Ti2PdZn (space group P4/mmm), Co_Pd defect, doped at 1 in 8, biaxially strained by -1% in the (001) plane by DFT (PBEsol) -> density of states within about 0.4 eV of the Fermi level 1.052 states/eV per atom
NbWTe4, sheet by DFT (PBE) (remark: doubtful) -> density of states within about 0.4 eV of the Fermi level 0.559 states/eV per atom
ZrTi2N3 (space group I4/mmm), Hf_Zr defect, substitution level 1/5 by SCAN -> density of states within about 0.4 eV of the Fermi level 0.384 states/eV per atom
CoNi3Si8 (space group Pm-3m), As_Si defect, As doping level: 12.5% by RPBE -> density of states within about 0.4 eV of the Fermi level 0.275 states/eV per atom
TiHfCN (space group P4/mmm), V_N^{0} defect, (001) biaxial strain ε = +0.5% (indexed on the ordered crystal's axes), 32 atoms per cell by DFT (PBE) -> density of states within about 0.4 eV of the Fermi level 0.304 states/eV per atom
yuanjiangite (AuSn) by revPBE (remark: doubtful) -> density of states within about 0.4 eV of the Fermi level 0.354 states/eV per atom
VTaNbC3 (space group P3m1) by MS2 -> density of states within about 0.4 eV of the Fermi level 0.421 states/eV per atom
Pt6TiSi2 (space group P3), Sb_Si defect (site 1 of 2), substitution level 1/6 by DFT (PBEsol) -> density of states within about 0.4 eV of the Fermi level 0.289 states/eV per atom